Crystal, Space group, System, Functional, Result
Sr3Cr2O8, R-3m, +1.5% uniaxial strain along [0001], mBEEF, DOS within ~0.4 eV of EF 0.382 states/eV per atom; spin polarization near the Fermi level 100 %; max. atomic spin moment ms 1.021 Bohr magnetons
Ti₂Mn₂Ir₂GaSi, #21, spins up-up-down, BLYP, DOS within ~0.4 eV of EF 0.850 states/eV per atom; max. atomic spin moment ms 0.022 Bohr magnetons
MgPtSi, #62, -, DFT (LDA), DOS within ~0.4 eV of EF 0.307 states/eV per atom
PuSi, #62, -, PBEsol+SOC, DOS within ~0.4 eV of EF 2.527 states/eV per atom; max. atomic spin moment ms 4.769 Bohr magnetons; largest single-atom μ_orb (magnitude) 2.443 Bohr magnetons